Simulation summary

* Mn in place of one Mo atom 4.4 Å below the Mo(110) surface: rev-vdW-DF2 vertical position of Mn above the clean surface's outermost atoms -4.40 angstrom, off-site displacement of Mn 0.03 angstrom, shortest Mn–Mo distance 2.70 angstrom, Bader charge of the manganese atom 0.06 e, change in the slab's magnetic moment 2.3 μB, Δr<sub>max</sub> (host atoms) 0.05 angstrom